AuInSe2 [No. 2] by r²SCAN+rVV10 shifted to the HSE06 gap → refractive index (589 nm, 42° from c) 3.10, 589 nm refractive index along an indicatrix axis inclined at 20° to a 3.30, n(589 nm) at 32° from the b axis 3.47
La6CoRh [No. 148] by DFT (r2SCAN) → atomic volume 34 Å³ per atom
HgNiPuO6 [No. 15] by r²SCAN+U → electron density-of-states effective mass 9.6 m₀, effective conduction band density of states (300 K) 7.4e+20 cm⁻³, ΔE to next CB (same spin) 0.00 eV, hole effective mass m_p* 4.5 m₀, valence-band density-of-states effective mass 6.9 m₀, hole effective density of states (Nv) at room temperature 4.5e+20 cm⁻³
LaPtAuSi2 [No. 129] by DFT (r2SCAN) → interband contribution to ε_2 at 3 eV 12, interband contribution to ε_2 at 5 eV 8.1
Ti2Ir3Zn [P4/mmm] by DFT (r2SCAN) → E_form -0.8 eV per atom
Y2Fe2RhIr2B4 [No. 69] by DFT (r2SCAN) → EFG V_zz (Y) 7.68 ×10²¹ V/m², EFG asymmetry (Y) 0.89, EFG V_zz (Fe) -7.89 ×10²¹ V/m², EFG asymmetry (Fe) 0.37, EFG V_zz (Rh) 6.18 ×10²¹ V/m², EFG asymmetry (Rh) 0.54
Sc2Mg2Fe [No. 139] by DFT (r2SCAN) → reflectivity for light of wavelength 450 nm 57 %, reflectivity for light of wavelength 550 nm 59 %, reflectivity for light of wavelength 633 nm 63 %, reflectivity for light of wavelength 650 nm 63 %
FeAl2B2 [No. 127] by DFT (r2SCAN) → d_NN(B–B) 1.70 Å, closest Fe–B contact distance 2.23 Å, closest Al–B contact distance 2.24 Å